First-principles data

PBEsol gives the (110) surface of francium cadmium iodide (FrCdI₃) [C2/m, monoclinic] (17.4 Å thick film) an ionization energy of 5.94 eV. vdW-DF predicts that the (001) surface of BaCuBSe₃ [C2/m, monoclinic] (14.1 Å thick film) has an ionization energy of 4.29 eV.